{"formula": "Ag4ScY", "sg": "#123", "case": "(101) surface plane, thickness t = 10.0 Å", "xc": "r2SCAN", "average DOS within approximately ±0.2 eV of the Fermi level [states/eV per atom]": 0.522}
{"formula": "Zn3Pt", "case": "(100) thin film, ca. 8 Å thick", "xc": "PBEsol", "remark": "doubtful", "average DOS within approximately ±0.2 eV of the Fermi level [states/eV per atom]": 0.254}
{"formula": "Al2Fe2La2C", "sg": "#12", "case": "(010) surface plane, thickness t = 4.2 Å", "xc": "r2SCAN+rVV10", "average DOS within approximately ±0.2 eV of the Fermi level [states/eV per atom]": 0.737}
{"formula": "NiNb", "sg": "#123", "case": "(110) surface plane, thickness t = 13.4 Å", "xc": "HSE06", "average DOS within approximately ±0.2 eV of the Fermi level [states/eV per atom]": 0.713}
{"formula": "In3CuSr", "sg": "#107", "xc": "r2SCAN+SOC", "average DOS within approximately ±0.2 eV of the Fermi level [states/eV per atom]": 0.363}
{"formula": "Ni2Si", "case": "(100) thin film, roughly 8 Å in thickness, outermost Ni sites occupied by Pd", "xc": "PBEsol", "average DOS within approximately ±0.2 eV of the Fermi level [states/eV per atom]": 0.386}
{"formula": "ZrNbAlC", "sg": "P-3m1", "case": "(11-20) surface, 8.0 Å film", "xc": "HSE06", "average DOS within approximately ±0.2 eV of the Fermi level [states/eV per atom]": 0.455}
{"formula": "Ni2RhNb", "sg": "#59", "case": "(100) surface plane, thickness t = 8.5 Å", "xc": "SOGGA", "average DOS within approximately ±0.2 eV of the Fermi level [states/eV per atom]": 0.904}
{"formula": "TiTaSi2", "case": "(11-20) thin film, approx. thickness: 7 Å, orientation: {110} (parent cubic basis), substitution: Al for outermost Si", "xc": "vdW-DF-cx", "average DOS within approximately ±0.2 eV of the Fermi level [states/eV per atom]": 0.917}
{"formula": "RhBaGe3", "sg": "#107", "case": "(100) surface plane, thickness t = 9.0 Å", "xc": "r2SCAN", "average DOS within approximately ±0.2 eV of the Fermi level [states/eV per atom]": 0.607}
{"formula": "Bi4CuAu5", "case": "(110) thin film, roughly 12 Å in thickness, outermost Bi sites occupied by As", "xc": "PBEsol", "average DOS within approximately ±0.2 eV of the Fermi level [states/eV per atom]": 0.497}
{"formula": "Th2Ge", "case": "(101) thin film, ca. 12 Å thick", "xc": "PBEsol", "average DOS within approximately ±0.2 eV of the Fermi level [states/eV per atom]": 1.038}